First-principles data

Hf1 O6 Si1 Sn2 (R3), atomically thin sheet, 1-layer slab
functional: rMS-RPBEl
calculated smallest direct gap: 4.203 eV

Li2SeI6 (R-3), sheet, 3 layers
functional: HISS+SOC
calculated smallest direct gap: 2.446 eV

CsAuC2 (P4/mmm), (110) surface, 10.0 Å film
functional: r²SCAN+rVV10+SOC
calculated smallest direct gap: 1.609 eV

diarsenic triselenide (As₂Se₃) (P3̄m1), atomically thin sheet, 1-layer slab
functional: evGW0@PBEsol
calculated smallest direct gap: 1.562 eV
observed: bulk As2Se3 (phase not stated): smallest direct gap 2.2 eV (single crystal, optical absorption and photoconduction)

H6 Ru1 Sr2 (Fm3̄m)
functional: HISS+SOC
calculated smallest direct gap: 4.306 eV

(110) Se3 Ta2 surface (P2₁/m), 8.9 Å thick film
functional: DFT-HSE06
calculated smallest direct gap: 0.616 eV

R-Nb2O5 (C2/m)
functional: DFT-PBEsol
calculated smallest direct gap: 2.903 eV
observed: Nb2O5 (orthorhombic, Pbam): band gap 3.5 eV

(110) B2 C1 S1 surface (I4̄2d), 8.8 Å thick film
functional: GW (G0W0@PBEsol)
calculated smallest direct gap: 2.463 eV

Pb2SnS2Te (P-3m1), (11-20) surface, 8.5 Å film
functional: DFT-HSE06
calculated smallest direct gap: 1.800 eV

(010) ordered In₀.₅Ga₀.₅As surface (Pmc2₁), 7.2 Å thick film
functional: r²SCAN+D3(BJ)
calculated smallest direct gap: 1.381 eV
observed: In0.5Ga0.5As (alloy, F-43m): band gap 0.72 eV (polycrystal, 300 K, direct, n = 5e16 to 2.5e18 cm-3, photoconductivity)

(101) Mg1 Na1 Sb1 surface (P4/nmm), 11.8 Å thick film
functional: DFT-PBEsol
calculated smallest direct gap: 0.530 eV

(110) Ag1 Mg1 P1 surface (F4̄3m), 6.4 Å thick film
functional: HSE12s
calculated smallest direct gap: 0.607 eV